{"formula": "Ti2InN3(10-10) slab", "sg": "P-3m1", "case": "5.3 Å thick film", "xc": "DFT (PBE)", "remark": "doubtful: it includes the strain energy of another functional's geometry", "surface energy [J/m²]": 1.2}
{"formula": "ordered TiS0.5Se1.5", "sg": "P3m1", "case": "Sc on the Ti site (next to 6 Se), 1 of 8 replaced", "xc": "DFT (PBE)", "remark": "doubtful: it includes the strain energy of another functional's geometry", "substitution energy [eV]": -0.2}
{"formula": "ordered Mg0.2Zn0.8S", "sg": "R3m", "xc": "PET-OMat-S (machine-learned potential)", "shear modulus (Hill average) [GPa]": 30.06, "Young's modulus (Hill average) [GPa]": 78.30, "elastic constant C11 [GPa]": 109.2, "elastic constant C12 [GPa]": 49.00, "elastic constant C13 [GPa]": 37.88, "elastic constant C33 [GPa]": 126.5}
{"formula": "LaIr2Si2", "sg": "I4/mmm", "xc": "DFT (r2SCAN)", "density of states within about 0.2 eV of the Fermi level [states/eV per atom]": 0.331}
{"formula": "CoAuAgGa", "sg": "P4mm", "case": "(110) surface, 4.1 Å film", "xc": "vdW-DF-C09", "remark": "doubtful: it includes the strain energy of another functional's geometry", "surface energy [J/m²]": 1.6}
{"formula": "Mg5In(10-10) slab", "sg": "P-62m", "case": "19.2 Å thick film", "xc": "PET-OMAD-S (machine-learned potential)", "surface energy [J/m²]": 0.7}
{"formula": "RhAl3(1 1 0) slab", "sg": "P4/mmm", "case": "10.1 Å thick film", "xc": "DFT (r2SCAN)", "remark": "doubtful: it includes the strain energy of another functional's geometry", "surface energy [J/m²]": 1.7}
{"formula": "Ta2PdSe6", "sg": "C2/m", "case": "two-dimensional (2D) nanosheet, 1-layer", "xc": "DFT (LDA)", "work function [eV]": 5.4}
{"formula": "boron nitride (BN)", "sg": "F-43m", "case": "(1 1 0)-oriented surface, 3.8 Å thick film", "xc": "DFT (r2SCAN)", "surface energy [J/m²]": 3.2}
{"formula": "Mn2SiGe", "sg": "P21", "case": "(100) surface, 9.2 Å film", "xc": "DFT (PBE)", "density of states within about 0.2 eV of the Fermi level [states/eV per atom]": 0.638, "spin polarisation near the Fermi level [%]": -10.86, "largest spin moment on one atom [μB]": 2.785}
{"formula": "CdHgSTe", "sg": "P3m1", "case": "neutral Cd vacancy, under +0.8% of biaxial strain in the (0001) plane (on the ordered crystal's own axes), 36-atom cell", "xc": "HSEsol", "net spin moment of the cell [μB]": 0.000, "largest spin moment on one atom [μB]": 0.025}
{"formula": "vanadium dioxide(R)", "case": "(0 0 1)-oriented surface, 5.7 Å thick film", "xc": "RPBE", "magnetic moment [μB per atom]": 0.3}
{"formula": "geikielite (MgTiO3)", "sg": "R-3", "case": "(0001) surface, 14.0 Å film", "xc": "DFT (r2SCAN)", "surface energy [J/m²]": 2.1}
{"formula": "tantalum metal (Ta)", "sg": "Im-3m", "case": "(1 1 1)-oriented surface, 16.3 Å thick film", "xc": "PET-MAD-S 1.6 (machine-learned potential)", "surface energy [J/m²]": 3.0, "experimental value": "Ta (bcc, Im-3m): mean surface energy 2.9 J/m² (best value, extrapolated to 0 K)"}
{"formula": "ordered Mg0.75Zn0.25O", "sg": "Pmm2", "case": "N on the O site (site 3 of 4), 1 of 16 replaced", "xc": "DFT (PBEsol)", "lattice constant a [Å]": 3.492, "lattice constant b [Å]": 4.245, "lattice constant c [Å]": 6.039, "mean distance from the doped site to its 5 nearest neighbours [Å]": 2.058, "change in volume per atom [%]": 0.595}
{"formula": "YFeNi3Pt", "sg": "P-6m2", "xc": "DFT (r2SCAN)", "magnetic moment [μB per atom]": 0.7}
{"formula": "BiRuO3", "sg": "R3c", "xc": "DFT (r2SCAN)", "remark": "doubtful", "density of states within about 0.4 eV of the Fermi level [states/eV per atom]": 0.606}
{"formula": "Ni2GeNb(1 0 0) slab", "sg": "Pmmn", "case": "6.0 Å thick film", "xc": "DFT (PBE)", "work function [eV]": 4.6}
{"formula": "3R-MoSSe", "case": "two-dimensional (2D) nanosheet, 4 layers thick", "xc": "DFT (LDA)", "remark": "doubtful", "electron affinity [eV]": 4.0}
{"formula": "WMo3Se3S3Te2", "sg": "Pm", "xc": "DFT (LDA)", "computed band gap [eV]": 0.6}
{"formula": "ordered In0.5Ga0.5Se", "sg": "P3m1", "xc": "PET-OMat-S+D3(BJ) (machine-learned potential)", "volume [Å³ per atom]": 27}
{"formula": "Al3Co", "sg": "Pm-3m", "xc": "DFT (LDA)", "bulk modulus [GPa]": 142}
{"formula": "CdHgZn3S5(11-20) slab", "sg": "R3m", "case": "3.9 Å thick film", "xc": "DFT (PBEsol)", "electron affinity [eV]": 3.7}
{"formula": "ordered Ge0.5Si2.5N4", "sg": "Pm", "case": "O on the N site (site 6 of 8), 1 of 24 replaced", "xc": "r²SCAN+rVV10", "remark": "doubtful", "substitution energy [eV]": 1.4}
{"formula": "BaCuGaP2(1 0 0) slab", "sg": "I-4m2", "case": "7.9 Å thick film", "xc": "DFT (PBE)", "surface energy [J/m²]": 0.5}
{"formula": "ZB indium(III) arsenide", "case": "S on the As site, 1 of 16 replaced", "xc": "DFT (PBEsol)", "lattice constant a [Å]": 6.087, "mean distance from the doped site to its 4 nearest neighbours [Å]": 2.648, "change in volume per atom [%]": 0.411}
{"formula": "Zr2InC MAX phase(11-20) slab", "sg": "P63/mmc", "case": "6.7 Å thick film", "xc": "DFT (PBEsol)", "work function [eV]": 3.3}
{"formula": "MnZnTe2(10-10) slab", "sg": "P-3m1", "case": "14.2 Å thick film", "xc": "DFT (PBE)", "surface energy [J/m²]": 0.2}
{"formula": "Mg4SnSi3N8", "sg": "P-4", "case": "neutral vacant N site (next to 1 Si), 32-atom cell, μ_i = μ_i(pure element)", "xc": "DFT (PBEsol)", "formation energy [eV]": 3.5}
{"formula": "Ta2Nb4AsP5", "sg": "Cm", "case": "neutral vacant Nb site (site 4 of 4), 36-atom cell, μ_i = μ_i(pure element)", "xc": "DFT (PBEsol)", "remark": "doubtful", "formation energy [eV]": 4.2}
{"formula": "Ta3Mo3N4", "sg": "P4mm", "case": "O on the N site (site 4 of 4), doped with 25% oxygen", "xc": "DFT (PBE)", "density of states within about 0.4 eV of the Fermi level [states/eV per atom]": 0.346}
{"formula": "TaCo2Al", "sg": "P4/mmm", "xc": "PET-OMat-S (machine-learned potential)", "bulk modulus [GPa]": 191}